Calculated properties

1. WSb$_{2}$O$_{6}$ (Fmm2), gap: HSE06, wavelength: 589, thickness: 500: an independent-particle absorption spectrum (r2SCAN+D4, shifted to HSE06's gap) Abbe number 21.6
2. BaBiO2I (Cmcm), gap: HSE06, wavelength: 589, thickness: 500: an independent-particle absorption spectrum (r2SCAN+rVV10, shifted to HSE06's gap) Abbe number 22.7
3. LiLuGe2O6 (P-31c), gap: HSE06, wavelength: 589, thickness: 500: an independent-particle absorption spectrum (r2SCAN, shifted to HSE06's gap) Abbe number 58.6
4. Bi$_{2}$OCl$_{2}$F$_{2}$ (P$\bar{1}$), gap: HSE06, wavelength: 589, thickness: 500: an independent-particle absorption spectrum (r2SCAN+rVV10, shifted to HSE06's gap) Abbe number 25.3
5. Mg$_{2}$CoO$_{3}$ (Immm), gap: HSE06, wavelength: 400, thickness: 500: an independent-particle absorption spectrum (r2SCAN+U, shifted to HSE06's gap) Abbe number 42.4
6. LiLuOF$_{2}$ (P2$_{1}$/c), gap: HSE06, wavelength: 589, thickness: 500: an independent-particle absorption spectrum (r2SCAN, shifted to HSE06's gap) Abbe number 67.0
7. cubic BaF$_{2}$, gap: HSE06, wavelength: 220, thickness: 500: an independent-particle absorption spectrum (r2SCAN, shifted to HSE06's gap) Abbe number 91.1
8. Ra$_{3}$Cd$_{2}$O$_{3}$S$_{2}$ (R3m), gap: HSE06, wavelength: 589, thickness: 500: an independent-particle absorption spectrum (r2SCAN+rVV10, shifted to HSE06's gap) Abbe number 13.6
9. β-P$_{4}$S$_{5}$, gap: HSE06, wavelength: 589, thickness: 500: an independent-particle absorption spectrum (r2SCAN+D4, shifted to HSE06's gap) Abbe number 12.3
10. La2ZnPtO6 (P21/c), gap: HSE06, wavelength: 589, thickness: 500: an independent-particle absorption spectrum (r2SCAN, shifted to HSE06's gap) Abbe number 21.4
11. DyLuS$_{3}$ (R3), gap: HSE06, wavelength: 589, thickness: 500: an independent-particle absorption spectrum (PBE, shifted to HSE06's gap) Abbe number 12.7
12. LuYO3 (Cm), gap: HSE06, wavelength: 589, thickness: 500: an independent-particle absorption spectrum (r2SCAN, shifted to HSE06's gap) Abbe number 48.9